First-principles data

When Pt_{In} in ordered In0.5Al0.5P [No. 115] is calculated with HSE06, the d_min(Pt–P), q = +1 is 2.35 Å, the magnitude of the Pt displacement from its lattice site for defect charge +1 is 0.02 Å, the d_min(Pt–P), q = 0 is 2.34 Å, the magnitude of the Pt displacement from its lattice site for defect charge 0 is 0.03 Å, the d_min(Pt–P), q = -1 is 2.38 Å and the magnitude of the Pt displacement from its lattice site for defect charge -1 is 0.01 Å.